Simulation summary

## tungsten diphosphide (WP2) (C2/m), +1.12% shear strain between [010] and [100]
DFT-HSE06 results
density of states within about 0.2 eV of the Fermi energy: 0.178 states/eV per atom